Crystal & Space group & Functional & Remark & Atomic volume [A^3/atom] \\
\hline
PbMn$_{3}$ & Fm$\bar{3}$m & r²SCAN+rVV10 & not the ground state & 17 \\